DFT results

HSE06 hybrid DFT gives PbTaNO2 (Imma) (remark: doubtful) an electron effective mass of 0.36 electron masses. PET-OMat-S (machine-learned potential) predicts that Na2MgSnCl6 (R3) has an elastic constant C44 of 12.98 GPa, a Poisson's ratio (Hill average) of 0.327, a longitudinal speed of sound in a polycrystal of 4.047 km/s, a transverse speed of sound in a polycrystal of 2.052 km/s and an elastic Debye temperature of 230.9 K. GGA-PBEsol predicts that PtPd6Au (P4/mmm) has a theoretical band gap of 0.00 eV. GGA-PBEsol gives PbSnO3 (lead metastannate) (R-3) (uniaxial strain ε = +3% along [1-100]) an energy relative to the unstrained cell of 4.979 meV/atom and a uniaxial stress, positive in tension of 3.149 GPa. PET-OMAD-S (machine-learned potential) predicts that Au2Cu4Sn3 (C2/m) has a volume of 17.4 Å³ per atom. r2SCAN meta-GGA gives MgHg2Zn3Te6 (P3m1) a hole mass (harmonic mean over directions) of 0.220 m_e. SCAN gives WMn2Ge (P4/mmm) (+1.5% (001) biaxial strain) a density of states within about 0.2 eV of the Fermi level of 0.279 states/eV per atom, a mean Fermi velocity of 4.340 10⁵ m/s, an energy relative to the unstrained cell of 8.547 meV/atom and a mean in-plane stress, positive in tension of 7.412 GPa. HSE06 hybrid DFT gives ordered W0.75Mo0.25O3 (I4mm) (uniaxial strain ε = +2.4% along [100]) an onset of strong absorption (10 per μm) of 2.601 eV, a reflectance at 589 nm of 19.05 %, a refractive index at 589 nm of 2.549, a refractive index at 193 nm of 1.995 and an extinction coefficient at 193 nm of 1.530.